SevenNet-0 (machine-learned potential) predicts that K2 O6 Rb2 S1 Se1 in P3m1 (remark: doubtful: the cell and its end members may not have kept one structure) has an E_mix (ref. K₄SeSO₆ and Rb₄SeSO₆, both P3m1) of -6.023 meV atom⁻¹.